Simulation summary

| formula | space group | theory | aggregate shear-wave velocity V_S [km s⁻¹] | Debye temperature (elastic) [K] |
|---|---|---|---|---|
| SrScInO4 | Cmc21 | SevenNet-l3i5 (machine-learned potential) | 3.334 | 465.5 |
| tetragonal lutetium indium vanadium oxide (LuInV2O8) | I-4, no. 82 | PET-OMAD-S (machine-learned potential) | 2.895 | 433.8 |
| tetragonal indium aluminum phosphide (In2Al3P5) | I-4m2, no. 119 | r2SCAN | 3.568 | 419.5 |
| tetragonal Sc2Zr2FeRuCo2 | I4mm, no. 107 | PET-OMat-S (machine-learned potential) | 2.941 | 387.4 |